Computed values

DFT-PBEsol gives a neutral In vacancy (next to 8 In and 4 La) in LiLaIn6 (space group P4/mmm) (32-atom cell) an average outward displacement of the defect's nearest neighbors of -0.028 angstrom and a max. displacement of host atoms of 0.059 angstrom.
DFT-r2SCAN predicts that the (010) surface of Ta2O5 (space group Pmmn) (6.5 Å film) (remark: doubtful: it includes the strain energy of another functional's geometry) has a surface energy of 0.83 J m-2.